Computed values

Crystal	Symmetry	Case	Functional	Remark	Result
Ge3C	R3m	under 12 GPa	GFN1-xTB (tight binding)	-	volume 16.7 Å³/atom
AuAg3In	R3m	-	PET-OMAD-S (machine-learned potential)	-	bulk modulus 108 GPa
MnFePtNi9	P4mm	-	GGA-PBE	doubtful: it includes the strain energy of another functional's geometry	formation energy -0.07 eV/atom
WVC2	Pmm2	-0.75% biaxial strain in the (100) plane	revPBE	-	volume 10.0 Å³/atom